A sheet of GaTlSeTe (space group R3m, #160) (2-layer-thick film) was studied in MACE-MPA-0+D3(BJ) (machine-learned potential), where its cleavage energy equals 0.39 J m⁻².